Calculated properties

| formula | case | theory | remark | result |
|---|---|---|---|---|
| Au 3-atom cluster supported on TiN(111) with a complete F layer occupying the next layer of N sites | lowest-energy geometry found, no chemical reaction with the support | RPBE | the same calculation in r2SCAN+rVV10 missed its lab check; the intact adatom is only metastable; rests on an intact structure that is metastable against reacting with the surface; an idealized termination | energy per atom to break the cluster up completely into isolated adatoms on the surface 1.05 eV; energy to remove one atom from the cluster as an isolated adatom 1.18 eV |
| bare rutile SnO2(110) | surface Sn atom (bonded to 5 O, and to O of the adsorbate; 1.5 Å below the adsorbate-free surface's top heavy atom; one of 2 alike) beside reacted acetic acid (split into C2H3O2 (on Sn) and H (on O)), coverage 0.78 per nm² | PBEsol ΔSCF on r2SCAN+rVV10 geometries | its lab check passed, but had no case like this; other products may be lower | binding energy offset of the tin 3d5/2 photoemission peak from the substrate's own peak 0.31 eV |